Task: estimate the r²SCAN+rVV10 result for the etch step (*Ge)2(*GeH)GeH + NH3(g) → (*Ge)(*GeH)GeH(NH2) + *GeH (NH3 breaking the Ge-Ge back bond) on Ge(100)-2×1 with the dangling bond of every dimer atom saturated by one H (supercell cross-section 1.28 nm²).
Answer: length of the new Ge-N bond in the product 1.85 Å and length of the new Ge-H bond in the product 1.54 Å